{"compound": "hexagonal CaNiAg4", "space_group": "P-6m2", "method": "SevenNet-0 (machine-learned potential)", "bulk modulus B [GPa]": 77}
{"compound": "Cd4HgSTe4", "space_group": "R3m", "method": "r²SCAN", "wavenumber of the lowest-lying optical phonon at the Brillouin zone centre (negative if imaginary) [cm-1]": 17.57}
{"compound": "tetragonal LiAg2NbS4", "space_group": "P-42m", "method": "HSE06", "highest Gamma-point phonon wavenumber of the calculated cell [cm-1]": 445.3}
{"compound": "monoclinic BaLi2SiTe3Se", "space_group": "Cm", "method": "r²SCAN", "directional harmonic mean hole mass ⟨1/mh*⟩⁻¹ [m_0]": 0.591, "GH [GPa]": 15.17, "isotropic Young's modulus in the Voigt–Reuss–Hill (VRH) scheme [GPa]": 38.78, "Voigt-Reuss-Hill Poisson ratio ν_VRH": 0.278, "aggregate compressional wave velocity VP [km/s]": 3.349}